DFT results

amorphous InGaZnO$_4$ quenched at 270 K/ps, Zn atom (bonded to 4 O; 3.54 Å from the defect) at interstitial H (charge -1; as H on metal; nearest metals Ga at 1.6 Å, Ga at 2.0 Å, In at 2.6 Å, Zn at 3.5 Å and Zn at 3.5 Å); HSE06 on r2SCAN geometries (remark: such values missed their lab check; a learned potential made the glass; usually not the lowest form at this charge); quadrupole coupling C_Q of ⁶⁷Zn 16.6 MHz